trigonal Al4Ga12AsN13P2 in P3m1, no. 156, distant dopant pair by PBEsol (remark: doubtful: the reference from which the result counts may be unsound) → pairwise interaction energy ΔE_int (positive = repulsive) -1.452 eV
triclinic ThK4Se4 in P-1, no. 2 by TASK → calculated energy gap 3.57 eV
CoCuInBi in Pmn21 by PBEsol → Debye temperature (elastic) 252.1 K
trigonal AlAgY in P3m1, no. 156, Cu replacing Ag, substitution level 1/18 by HSE06 → density of states within about 0.4 eV of the Fermi energy 0.394 states/eV per atom
monoclinic Al15Fe9O32 in C2/m, no. 12, N replacing O (site 11 of 12), substitution level 1/32 by r²SCAN (remark: not the ground state) → cell length a 10.07 Å, lattice parameter b 5.727 Å, c lattice constant 19.11 Å, ⟨d⟩ from the doped site to its 4 NNs 1.897 Å, change in cell volume per atom -0.037 %
monoclinic Sn3Pt7(100) slab in C2/m, no. 12, film 22.8 angstroms in thickness by PBEsol → work function 4.51 eV
Cd3ZnS3Te in R3m, (11-20) surface, 12.4 Å film by PBEsol → E_vac − E_CBM 4.72 eV
cubic InSrBa(110) slab in F-43m, no. 216, film 11.5 angstroms in thickness by HSE03 → density of states within about 0.2 eV of the Fermi energy 1.418 states/eV per atom
tetragonal GaIn2Mg(110) slab in I-4m2, no. 119, film 4.4 angstroms in thickness by optB88-vdW → calculated energy gap 0.00 eV
chalcopyrite AlCuSe2, Nb replacing Cu, substitution level 1/10 by PBEsol → cell spin magnetic moment 3.926 μ_B, largest single-site spin moment (m_max) 1.945 μ_B
triclinic AlIn2PAs2 in P1, no. 1 by M11 → calculated width of the largest electronic gap close to EF 5.514 eV, calculated gap between the highest occupied and lowest unoccupied levels 5.514 eV
tetragonal ZnAu2At4 in P-42m, no. 111, In replacing Zn, substitution level 1/4 by PET-MAD-S 1.6 (machine-learned potential) → ΔE_sub 0.50 eV
rhombohedral Ni4CaO8 in R-3m, no. 166, P replacing O (site 2 of 2), with 3.12% phosphorus by HSE06 → cell spin magnetic moment 7 μ_B, largest single-site spin moment (m_max) 1.703 μ_B
tetragonal Ga3NbTi4 in I4/mcm, no. 140 by r²SCAN → net spin moment 0.33 Bohr magnetons per atom
cubic RuLaK2O6 in Fm-3m, no. 225, neutral K vacancy, 30-atom supercell by MS-PBEl → density of states within about 0.4 eV of the Fermi energy 0.453 states/eV per atom
tetragonal Ag5Zr in P4/mmm, no. 123 by r²SCAN+rVV10 → density of states within about 0.4 eV of the Fermi energy 0.467 states/eV per atom
tetragonal SnLa5Te4 in I4/m, no. 87, Lu replacing La (next to 1 Sn and 5 Te), substitution level 1/15 by optPBE-vdW → ΔE_sub 1.01 eV
orthorhombic RhAsTe(010) slab in Pca21, no. 29, film 12.3 angstroms in thickness by PBEsol → E_vac − E_CBM 4.65 eV
tetragonal Ni3RuLa2Si4 in P-4m2, no. 115, Cu replacing Ru, substitution level 1/4 by PBEsol → density of states within about 0.4 eV of the Fermi energy 0.535 states/eV per atom
rhombohedral In3Se(11-20) slab in R-3m, no. 166, film 3.9 angstroms in thickness by HSE06 (remark: doubtful: it includes the strain energy of another functional's geometry) → surface formation energy 0.31 J m-2
orthorhombic CuPt2(001) slab in Pnma, no. 62, film 8.1 angstroms in thickness by PBEsol → surface formation energy 1.98 J m-2
tetragonal In2CuAgTe4(100) slab in I-42m, no. 121, film 6.3 angstroms in thickness by LDA → ionisation energy 4.94 eV
Ti2Cr in I4/mmm by r²SCAN → density of states within about 0.2 eV of the Fermi energy 1.579 states/eV per atom, Fermi velocity averaged over the Fermi surface 2.547 10⁵ m/s
hexagonal PdPt(11-20) slab in P-6m2, no. 187, film 6.8 angstroms in thickness by LDA → work function 5.18 eV